According to revTPSS, monoclinic Ru₂Ni₂CuAl₅ (P2/m) (remark: doubtful: it includes the strain energy of another functional's geometry) has an energy of formation of -0.61 eV per atom.
At the PBE+rVV10L level, trigonal TaV₂MoCN₃ (P3m1) (remark: doubtful: it includes the strain energy of another functional's geometry) shows an energy of formation of -0.78 eV per atom.
At the DFT-PBEsol level, tetragonal Cd₂InSbO₂ (I4/mmm) shows an energy of formation of -0.60 eV per atom.
According to DFT-PBE, orthorhombic Mg₃B₅C (Amm2) has an energy of formation of -0.11 eV per atom.
At the r²SCAN+rVV10 level, monoclinic InB₃N₂P₂ (P2₁/m) (remark: doubtful: it includes the strain energy of another functional's geometry) shows an energy of formation of -0.07 eV per atom.
At the DFT-PBE level, tetragonal PtCuAl₄ (I422) shows an energy of formation of -0.45 eV per atom.
According to PET-OMat-S (machine-learned potential), Cs2PbHgBr6 (P4/mmm) has an energy of formation of -1.28 eV per atom.
According to DFT (LDA), tetragonal VNbO₄ (I4̄m2) (remark: doubtful: it includes the strain energy of another functional's geometry) has an energy of formation of -2.87 eV per atom.
According to DFT-r2SCAN, Pb4Cd2Se4TeS (Amm2) (remark: doubtful: it includes the strain energy of another functional's geometry) has an energy of formation of -0.59 eV per atom.
At the DFT-PBE level, triclinic Zn₄S₂SeTe (P1) (P1-ordered, unlike-pair fraction 58%) shows an energy of formation of -0.65 eV per atom.
According to DFT-PBE, cubic TaAlCo₄ (F4̄3m) has an energy of formation of -0.25 eV per atom.
According to DFT-PBE, orthorhombic In₃PAs₂ (Imm2) has an energy of formation of -0.25 eV per atom.